DFT results

Compound & Symmetry & Functional & Remark & Result \\
\hline
barium ditelluride & C2/m, monoclinic & r2SCAN+rVV10 & elastically unstable & stiffness matrix element C11 42.3 GPa; stiffness matrix element C12 7.0 GPa; stiffness matrix element C13 2.5 GPa; stiffness matrix element C22 54.5 GPa; stiffness matrix element C23 21.8 GPa; stiffness matrix element C33 54.4 GPa \\
La-Ir-Pt-Au compound La6Ir2PtAu3 & C2/m, monoclinic & r2SCAN & - & stiffness matrix element C46 10.7 GPa \\
LaGaTe2 & P21/m & r2SCAN+rVV10 & - & stiffness matrix element C44 48.9 GPa; stiffness matrix element C55 31.2 GPa; stiffness matrix element C66 32.4 GPa; stiffness matrix element C15 3.1 GPa; stiffness matrix element C25 -4.6 GPa; stiffness matrix element C35 1.6 GPa \\
Fe2YCP & Cmcm, orthorhombic & r2SCAN & - & stiffness matrix element C44 80.2 GPa; stiffness matrix element C55 118 GPa; stiffness matrix element C66 88.1 GPa \\
Ba-Al-Bi compound Ba2Al2Bi3 & C2/m, monoclinic & r2SCAN+rVV10 & - & stiffness matrix element C46 -3.8 GPa \\
SrY2MnN4 & Cmcm & r2SCAN & - & stiffness matrix element C44 52.7 GPa; stiffness matrix element C55 86.4 GPa; stiffness matrix element C66 66.2 GPa \\
Pb2OClF & Cmme, orthorhombic & r2SCAN & - & stiffness matrix element C11 94.1 GPa; stiffness matrix element C12 22.3 GPa; stiffness matrix element C13 22.0 GPa; stiffness matrix element C22 57.2 GPa; stiffness matrix element C23 20.5 GPa; stiffness matrix element C33 77.6 GPa \\
ZrRb2SeS2 & Cmcm, orthorhombic & r2SCAN+rVV10 & - & stiffness matrix element C11 34.1 GPa; stiffness matrix element C12 17.7 GPa; stiffness matrix element C13 9.3 GPa; stiffness matrix element C22 51.0 GPa; stiffness matrix element C23 19.1 GPa; stiffness matrix element C33 69.1 GPa \\
Er2ZnS2O14Te2 & P-1, triclinic & r2SCAN & - & stiffness matrix element C11 117 GPa; stiffness matrix element C12 22.8 GPa; stiffness matrix element C13 39.0 GPa; stiffness matrix element C22 110 GPa; stiffness matrix element C23 37.7 GPa; stiffness matrix element C33 84.3 GPa \\
As2Te2O9 & Cc, monoclinic & r2SCAN & - & stiffness matrix element C11 131 GPa; stiffness matrix element C12 43.5 GPa; stiffness matrix element C13 24.9 GPa; stiffness matrix element C22 91.2 GPa; stiffness matrix element C23 35.0 GPa; stiffness matrix element C33 64.3 GPa \\
LiTiO2 (lithium titanium oxide) & P-1, triclinic & r2SCAN+U & - & stiffness matrix element C11 195 GPa; stiffness matrix element C12 54.4 GPa; stiffness matrix element C13 68.2 GPa; stiffness matrix element C22 218 GPa; stiffness matrix element C23 58.2 GPa; stiffness matrix element C33 259 GPa \\
Ni2Ge3O8 & C2/m, monoclinic & r2SCAN+U & - & stiffness matrix element C11 229 GPa; stiffness matrix element C12 88.7 GPa; stiffness matrix element C13 92.0 GPa; stiffness matrix element C22 401 GPa; stiffness matrix element C23 139 GPa; stiffness matrix element C33 341 GPa \\
La-Cu-Au compound La4Cu2Au5 & P2/m, monoclinic & r2SCAN & - & stiffness matrix element C44 20.5 GPa; stiffness matrix element C55 17.3 GPa; stiffness matrix element C66 21.3 GPa; stiffness matrix element C15 5.4 GPa; stiffness matrix element C25 -3.2 GPa; stiffness matrix element C35 3.7 GPa \\
Y2Rh2CuSi3 (yttrium rhodium copper silicide) & Amm2, orthorhombic & r2SCAN & - & stiffness matrix element C44 81.6 GPa; stiffness matrix element C55 85.9 GPa; stiffness matrix element C66 113 GPa \\
KInMo2O8 & Pnma & r2SCAN & elastically unstable & stiffness matrix element C44 -0.5 GPa; stiffness matrix element C55 29.5 GPa; stiffness matrix element C66 30.4 GPa \\
double perovskite BiNdSr2O6 & - & r2SCAN & - & stiffness matrix element C11 191 GPa; stiffness matrix element C12 101 GPa; stiffness matrix element C13 72.7 GPa; stiffness matrix element C22 212 GPa; stiffness matrix element C23 69.5 GPa; stiffness matrix element C33 214 GPa \\
La2MnTiO6 & P21/c & r2SCAN+U & - & stiffness matrix element C11 270 GPa; stiffness matrix element C12 121 GPa; stiffness matrix element C13 121 GPa; stiffness matrix element C22 217 GPa; stiffness matrix element C23 111 GPa; stiffness matrix element C33 249 GPa \\
Sc2MgIr2 & Immm & r2SCAN & - & stiffness matrix element C44 27.4 GPa; stiffness matrix element C55 45.8 GPa; stiffness matrix element C66 4.3 GPa \\
ZrTa2NbB4 (zirconium tantalum niobium boride) & Pmm2, orthorhombic & r2SCAN & - & stiffness matrix element C44 221 GPa; stiffness matrix element C55 197 GPa; stiffness matrix element C66 248 GPa \\
Hf-Ir-Pt compound Hf2Ir3Pt3 & Pmmm, orthorhombic & r2SCAN & - & stiffness matrix element C11 436 GPa; stiffness matrix element C12 190 GPa; stiffness matrix element C13 206 GPa; stiffness matrix element C22 437 GPa; stiffness matrix element C23 202 GPa; stiffness matrix element C33 427 GPa \\
Sc-Zr-Ru-In compound ScZrRuIn & P4mm, tetragonal & r2SCAN & - & stiffness matrix element C11 237 GPa; stiffness matrix element C12 51.8 GPa; stiffness matrix element C13 86.4 GPa; stiffness matrix element C33 138 GPa; stiffness matrix element C44 67.6 GPa; stiffness matrix element C66 66.6 GPa \\
C8H7NdO9 & P-1 & r2SCAN+rVV10 & - & stiffness matrix element C45 1.4 GPa; stiffness matrix element C46 -4.3 GPa; stiffness matrix element C56 5.8 GPa \\
yttrium cobaltite & Pnma, orthorhombic & r2SCAN+U & - & stiffness matrix element C44 99.8 GPa; stiffness matrix element C55 139 GPa; stiffness matrix element C66 131 GPa \\
Ba2MnZrO6 (barium manganese zirconium oxide) & Fm-3m, cubic & r2SCAN+U & - & stiffness matrix element C11 316 GPa; stiffness matrix element C12 97.2 GPa; stiffness matrix element C44 112 GPa \\
Sc2TaC2 & C2/c & r2SCAN & - & stiffness matrix element C46 2.1 GPa \\
Mg-Rh-Cu-Ag compound MgRhCuAg & F-43m, cubic & r2SCAN & - & stiffness matrix element C11 155 GPa; stiffness matrix element C12 118 GPa; stiffness matrix element C44 81.7 GPa \\
Ni-In-Ga compound Ni2In2Ga & Immm, orthorhombic & r2SCAN & - & stiffness matrix element C44 37.8 GPa; stiffness matrix element C55 46.4 GPa; stiffness matrix element C66 65.9 GPa \\
Y3SbO3 & C2/m, monoclinic & r2SCAN & - & stiffness matrix element C11 168 GPa; stiffness matrix element C12 79.2 GPa; stiffness matrix element C13 65.2 GPa; stiffness matrix element C22 203 GPa; stiffness matrix element C23 79.0 GPa; stiffness matrix element C33 155 GPa \\
Ca6Sb3As & P21/c, monoclinic & r2SCAN+rVV10 & - & stiffness matrix element C11 58.7 GPa; stiffness matrix element C12 30.4 GPa; stiffness matrix element C13 20.2 GPa; stiffness matrix element C22 76.2 GPa; stiffness matrix element C23 25.2 GPa; stiffness matrix element C33 45.4 GPa \\
Ni-In-Al compound Ni6InAl & P4/mmm, tetragonal & r2SCAN & - & stiffness matrix element C11 250 GPa; stiffness matrix element C12 154 GPa; stiffness matrix element C13 156 GPa; stiffness matrix element C33 243 GPa; stiffness matrix element C44 123 GPa; stiffness matrix element C66 128 GPa \\
TlPrTe2 (thallium praseodymium telluride) & R-3m, rhombohedral & r2SCAN+rVV10 & - & stiffness matrix element C11 59.9 GPa; stiffness matrix element C12 16.3 GPa; stiffness matrix element C13 24.5 GPa; stiffness matrix element C33 51.9 GPa; stiffness matrix element C44 28.7 GPa; stiffness matrix element C14 12.8 GPa \\
CaPd6Al4 & P-6m2 & r2SCAN & - & stiffness matrix element C11 197 GPa; stiffness matrix element C12 101 GPa; stiffness matrix element C13 106 GPa; stiffness matrix element C33 183 GPa; stiffness matrix element C44 69.2 GPa \\